First-principles data

gaseous Mo(OH)4 / ωB97M-V//PBE0-D3(BJ) / energy of the broken-symmetry singlet relative to the triplet 25.7 kJ/mol
gaseous TiI2 / PBE0-D3(BJ) / energy of the broken-symmetry singlet relative to the triplet 40.3 kJ/mol
gaseous [MoEt5]2 / ωB97M(2)//PBE0-D3(BJ) (remark: a ground state's spin is unsure) / energy of the broken-symmetry singlet relative to the triplet 0.0 kJ/mol
gaseous RhHF2 / PBE0-D3(BJ) / energy of the broken-symmetry singlet relative to the triplet 30.8 kJ/mol